[r2SCAN meta-GGA] ordered Hf0.5Zr0.5O2 [P2_1, #4], substitutional Se impurity at the O site, chemically ordered alloy, host site 2a with 2 Zr/1 Hf/1 O coordination, d_avg = 2.21 Å (remark: this charge state isn't settled): Se–Zr nearest-neighbour bond length for charge -1 = 2.44 Å, magnitude of the Se displacement from its lattice site for defect charge -1 = 0.43 Å